First-principles data

crystal, space group, system, experiment, method, remark, result
Br4K2Pt, #123, -, -, "r2SCAN+rVV10 with independent particles and HSE06's gap, where absorption reaches 1 per μm", "by direct transitions alone, 1.70 eV above the indirect gap", E(α = 1 μm⁻¹) 4.45 eV
S4ScTa, #3, -, -, HSE06, -, computed band gap 1.3 eV
C2ClLa2, #15, -, -, r2SCAN+rVV10, -, "highest Drude plasma frequency along any direction 4.44 eV; plasma frequency anisotropy (ωp,max − ωp,min) 3.91 eV"
L12 Ir3Nb, -, -, -, "PBEsol, fully quasi-harmonic", -, full-QHA αV/3 at 300 K (PBEsol) 6.3 ppm/K
ordered Mg0.5Cd0.5SnO3, #146, -, -, HSE06, -, average volume per atom 12 A^3/atom
BeV2, #139, -, -, PBE, -, magnetic moment per atom 0.0 μB/atom
L21 InNi2Sc, -, -, -, PBEsol, -, average volume per atom 15 A^3/atom
Co3LaO6, #12, -, -, r2SCAN+U, -, G 81 GPa; modulus of elasticity in tension 208 GPa
AgBiS2, #166, -, "AgBiS2 (phase not stated): formation enthalpy = -118.6 kJ/mol (298 K, EMF)", r2SCAN, -, formation energy from the elements -0.3 eV atom⁻¹
RhTe2, #58, -, -, "PBEsol, quasi-harmonic to first order", -, "αL (directional mean, 300 K, PBEsol) 7.0 ppm/K; PBEsol mean coefficient of linear thermal expansion (CLTE) between 300 and 1000 K 7.3 ppm/K; average Grüneisen parameter at 300 K (PBEsol) 1.29"
BBaIr2P, #107, -, -, anisotropic Eliashberg theory in PBEsol, -, superconducting transition temperature from anisotropic Eliashberg theory 0.0 K
SbSc2Te, #194, -, -, r2SCAN+rVV10, -, formation energy from the elements -1.3 eV atom⁻¹
INaO3, #62, temperature: 300, -, "Boltzmann equation in PET-MAD, on a structure that the potential relaxed and DFT didn't", -, "wave-like tunneling fraction of κL at 300 K from the Boltzmann transport equation with a machine learning potential 16 %; fraction of the scattering of heat-carrying phonons arising from four-phonon (4ph) processes at 300 K in a Boltzmann transport calculation with a machine learning interatomic potential (MLIP) 10 %; phonon mean free path at 50% cumulative lattice thermal conductivity at 300 K (BTE, machine-learning potential) 7.2 nm"
BaH8Mg2Pd, #164, -, -, r2SCAN+rVV10, -, average volume per atom 11 A^3/atom
AsGa2InTe3, #8, -, -, r2SCAN+rVV10, -, formation energy from the elements -0.4 eV atom⁻¹
CsLuZnSe3, Cmcm, -, -, "derived from a calculation of effective masses (r2SCAN on HSE06's structure, without spin-orbit coupling)", -, ⟨m*⟩(heavier carrier)/⟨m*⟩(lighter carrier) in r2SCAN 1.27